- tetragonal gallium selenide (GaSe) (space group #139): MS0 formation energy from the elements -0.32 eV/atom; vs experiment: GaSe (phase not stated): formation enthalpy = -161.2 kJ/mol
- rhombohedral MgZnPbMnO6 (space group #146): HSE06 largest single-site spin moment (m_max) 2.990 μB